crystal	symmetry	case	functional	remark	result
CaAl2SiO6	Cc	Al on Si's site, in the growth that favours it most	r²SCAN with HSE06 band edges	further charges may be stable	defect formation energy at mid-gap -1.32 eV
monoclinic HfO2	P21/c	In on Hf's site next to Lu on Hf's site	r²SCAN	-	metastable (−1/−2) defect level above the top of the valence band 0.25 eV
hafnon (hafnium(IV) silicate)	-	Na in an interstitial position (Na_{i})	r²SCAN with HSE06 band edges	-	zero-phonon line for hole capture in charge state 0 6.32 eV; reorganisation energy λ for hole capture by a centre of charge 0 0.52 eV; mean phonon energy ħω for hole capture at q = 0 95 meV; Huang–Rhys factor (lower bound) for hole capture in the 0 charge state 5.5; classical activation barrier to radiationless hole capture at a centre of charge 0 16.03 eV; emission peak energy for radiative hole capture in charge state 0 5.80 eV
Ga3Sr3SbSi2O14	P321	Mn on the Ga site (Mn_{Ga})	HSE	-	(+2/+1) defect level above the top of the valence band 0.15 eV; (+2/+1) defect level below the bottom of the conduction band 5.36 eV; (+1/0) defect level above the top of the valence band 1.95 eV; (+1/0) defect level below the bottom of the conduction band 3.57 eV; (0/−1) defect level above the top of the valence band 3.56 eV; (0/−1) defect level below the bottom of the conduction band 1.95 eV
ZnFe2Se4O12	Pc	-	r²SCAN+U	-	E_f -1.21 eV per atom
strontium tin oxide	Cmcm	Cl on the O site (Cl_{O}), site (0, 0.37, 0.55), multiplicity 8, Wyckoff letter f	HSE	further charges may be stable	(+1/0) defect level above the top of the valence band 4.09 eV; (+1/0) defect level below the bottom of the conduction band 0.03 eV
Sr2H3I	P-3m1	(10-11) surface, ending in half a plane of H over H and Sr2I, from the bulk band edges	HSE	-	conduction band minimum below the vacuum level 1.34 eV
orthorhombic lanthanum gallium oxide	Pnma	N on the O site (N_{O}), Wyckoff position 8d at (0.23, 0.54, 0.73)	r²SCAN with HSE06 band edges	-	number of singly occupied orbitals in the +3 charge state 0.00; number of singly occupied orbitals in the +1 charge state 0.00; number of singly occupied orbitals in the 0 charge state 1; number of singly occupied orbitals in the -1 charge state 0.00
Ga-1212 (GaCu2PrSr2O7)	-	(310) slab, top layer Ga, then O, from the bulk band edges	r²SCAN	4f levels left out	conduction band minimum below the vacuum level 3.82 eV
Lu2BaO4 (001) surface	Pnma	top layer O, then BaO	r²SCAN	-	occupied surface-state energy relative to the VBM 0.25 eV; unoccupied surface-state depth (Ec − Ess) 0.40 eV; isotropic surface stress f (tensile positive) 0.0 N/m
Zr5Se8	Cm	-	r²SCAN+rVV10	-	nearest-neighbour Zr–Se distance 2.57 Å
Sr0.375Ca0.625SnO3	Pnma	random mixed crystal	r²SCAN	-	enthalpy of mixing 10.4 meV per atom; solid-solution interaction parameter W 0.222 eV per shared site; D_calc 5.86 g/cm³; relative volume of mixing ΔV_mix/V_Vegard 0.2 %
SrCo(CO3)2	P-1	(011) surface, ending in O over O and C	r²SCAN+U	-	local magnetic moment of the topmost Co atoms 2.60 μ_B
CoLa2BaS5 (101) surface	I4/mcm	top layer a half-occupied layer of S, then La	r²SCAN	-	local magnetic moment of the topmost Co atoms 2.29 μ_B
indium(III) formate	P6_3	interstitial O (O_{i})	HSE	-	(+1/0) defect level above the top of the valence band 0.91 eV; (+1/0) defect level below the bottom of the conduction band 5.89 eV; (0/−1) defect level above the top of the valence band 3.21 eV; (0/−1) defect level below the bottom of the conduction band 3.59 eV; (−1/−2) defect level above the top of the valence band 4.21 eV; (−1/−2) defect level below the bottom of the conduction band 2.59 eV
chalcopyrite copper iron disulfide (101) surface	-	top layer a half-occupied layer of S, then Fe, S and Cu, from the bulk band edges	r²SCAN	-	ionisation energy 6.33 eV